DFT results

* ruthenium zinc phosphide Ru6Zn5P (Immm, no. 71): HISS calculated band-gap energy 0.00 eV
* HfHg3Se2Br6 (P2_1/c, no. 14): r2SCAN50 calculated band-gap energy 5.69 eV
* chromium hafnium fluoride CrHfF6 (I4/mmm, no. 139), ferromagnetic: LDA calculated band-gap energy 0.00 eV
* AlB3N4 (Cm, no. 8): ωB97X calculated band-gap energy 8.99 eV
* Sn2Cd3Se2Te3 (C2/m, no. 12), under biaxial strain of -0.75% in the (001) plane: HISS calculated band-gap energy 0.00 eV
* BiAgSiSe4 (C2, no. 5), C2-ordered: TASK (remark: doubtful: the cells may differ in a second way, such as a distortion that only some of them made, so their differences needn't come from the stated change) calculated band-gap energy 1.84 eV
* V2CO (P6_3/mmc, no. 194), +1.2% shear deformation between [0001] and [1-100]: r2SCAN calculated band-gap energy 0.00 eV
* Li2SrSe2 (P-3m1): WC calculated band-gap energy 2.82 eV
* M'-lutetium tantalate, +2% biaxial strain parallel to (100), zero out-of-plane strain: HSEsol calculated band-gap energy 5.70 eV
* barium lithium antimonide BaLi4Sb2 (R-3m, no. 166): HSE06 calculated band-gap energy 1.01 eV
* C4H12Sn (Pnma): HISS calculated band-gap energy 6.80 eV
* sodium aluminum selenide NaAlSe2 (I-42d, no. 122): HSE12 calculated band-gap energy 3.95 eV